We ran r²SCAN+SOC on Nb₃TaAs₄Se₄ (space group C2) and found that its mean density of states in a window of roughly ±0.4 eV centred on E_F is 0.542 states/eV per atom.
We ran SevenNet-l3i5+D3(BJ) (machine-learned potential) on a (110)-oriented ZnCa₄O₅ surface (space group I4) (10.4 Å film) and found that its surface energy γ is 1.44 J/m².
When a (110)-oriented CoFe₄Zr₅ surface (space group P4/mmm) (6.6 Å film) is calculated with DFT-PBEsol, the largest single-site spin moment (m_max) is 1.421 Bohr magnetons.
When a (110)-oriented chalcopyrite-ordered Ga₂AsSb surface (4.2 Å film) is calculated with evGW0@r²SCAN, the calculated band gap E_g is 2.75 eV. Measurements on bulk GaAs0.5Sb0.5 (alloy, F-43m) find a band gap of 0.81 eV.
We ran DFT-PBEsol on a (101)-oriented SnGaMg₄ surface (space group P4/mmm) (15.2 Å film) (remark: doubtful) and found that its mean density of states in a window of roughly ±0.2 eV centred on E_F is 0.380 states/eV per atom.
We ran Stillinger-Weber (force field) on Zn₁₀S₂TeSe₇ (space group P1) (far pair) (remark: doubtful: the cell, or its vacuum, may be too small for this result) and found that its energy change ΔE on forming the pair from isolated defects is -0.034 eV.
We ran DFT-r2SCAN on a (101)-oriented Li₆S₂Se surface (space group I4/mmm) (7.9 Å film) and found that its electron affinity χ is 1.30 eV.
We ran DFT-r2SCAN on Au₂Rh₃IrLa₄ (space group Cm) and found that its calculated band gap E_g is 0.00 eV.
We ran r²SCAN+D3(BJ) on the neutral point defect Va_Al in AlGa₃Se₂S₂ (space group P3m1) (32-atom cell) (remark: doubtful) and found that its M_tot per cell is 1 Bohr magnetons.
We ran DFT-PBEsol on a (010)-oriented CuV₉ surface (space group Cmmm) (5.9 Å film) and found that its surface energy γ is 2.64 J/m².
When Sr₂BaTe₃ (space group C2/c) is calculated with DFT (LDA) (remark: doubtful), the conduction-band effective mass is 0.36 m0.
We ran WC on a (001)-oriented Au₅Pd₄Sc surface (space group P1̄) (12.1 Å film) and found that its vacuum work function is 5.00 eV.